Computed values

When N_i–H_i in monoclinic HfO2 (spin state with total moment 0 μB for defect charge 0 and 1 μB for defect charge -1) is calculated with HISS + one-dimensional multiphonon theory with HSE06 coupling (remark: a lower electronic state was found; one charge is never the lowest (negative U); from an extrapolated curve; other routes probably dominate; such values missed their lab check badly, and real capture can be far faster), the σn(T = 300 K) for direct multiphonon capture of an electron at a defect of charge 0 is 1e-22 cm².